Calculated properties

r²SCAN run on Hg1 S4 Sn1 Tl2 (space group I-42m) finished: ρ = 6.74 g/cm3, energy relative to competing phases = 10 meV per atom, cohesive energy E_c = 2.89 eV/atom [experimental value: density 6.876 g/cm³ (tetragonal, calculated from X-ray cell)]
r2SCAN+U run on F3 Mn2 Nb1 O3 (space group P2_1) finished: ρ = 4.45 g/cm3, energy relative to competing phases = 43 meV per atom
r²SCAN run on Ge3 Os2 Ta4 (space group Ima2) finished: ρ = 15.44 g/cm3, cohesive energy E_c = 6.96 eV/atom, DOS(E_F) = 0.21 per eV per atom
r²SCAN run on B1 Ir6 Li2 (space group Fm-3m) finished: ρ = 16.28 g/cm3, energy relative to competing phases = 194 meV per atom, cohesive energy E_c = 5.87 eV/atom, DOS(E_F) = 0.65 per eV per atom